Computed values

Crystal	System	Theory	Remark	Bond length Ta-H [Å]
adsorbate-free Ta(110)	surface Ta atom (bonded to H and 10 Ta, and to Si of the adsorbate; 0.1 Å above the adsorbate-free surface's top heavy atom; Ta-Ta 2.82 to 3.37 Å, Ta-adsorbate Si 2.84 Å) beside reacted SiH3(NiPr2) (split into C6H14NSi (on Ta) and 3 × H (on Ta)), surface coverage 0.81 nm⁻²	r²SCAN+rVV10	other products may be lower	2.05